Q: What does r²SCAN give for Pt6SnSb in P4mm?
A: The total magnetic moment per atom is 0.00 Bohr magnetons per atom.

Q: What does r2SCAN+U give for Mg9V2O12 in C2/m (remark: the magnetic order is undecided)?
A: The total magnetic moment per atom is 0.17 Bohr magnetons per atom.

Q: What does HSE give for GeO (germanium monoxide) in P212121?
A: The total magnetic moment per atom is 0.00 Bohr magnetons per atom.

Q: What does optB86b-vdW give for Ac2CoSi in R3m?
A: The total magnetic moment per atom is 0.00 Bohr magnetons per atom.

Task: estimate the r²SCAN result for SnSbF7 in P-1.
Answer: total magnetic moment per atom 0.00 Bohr magnetons per atom

Task: estimate the r²SCAN result for Pb2ZrO6 in P21/c.
Answer: total magnetic moment per atom 0.00 Bohr magnetons per atom

Task: estimate the r²SCAN result for Tb4Zr2N5 in P-3m1 (remark: 4f moments left out; the magnetic order is undecided).
Answer: total magnetic moment per atom 0.09 Bohr magnetons per atom

Task: estimate the r²SCAN result for TlSi24As8 in P-3m1.
Answer: total magnetic moment per atom 0.00 Bohr magnetons per atom

Q: What does r2SCAN+rVV10 give for Sc4Sn3 in I-43d?
A: The total magnetic moment per atom is 0.00 Bohr magnetons per atom.

Q: What does r²SCAN give for BaBi7V8O32 in P1?
A: The total magnetic moment per atom is 0.00 Bohr magnetons per atom.

Q: What does r²SCAN give for CaLuTl2 in P4/mmm?
A: The total magnetic moment per atom is 0.00 Bohr magnetons per atom.

Task: estimate the r²SCAN result for NaSr7Al4Nb4O24 in P-43m.
Answer: total magnetic moment per atom 0.00 Bohr magnetons per atom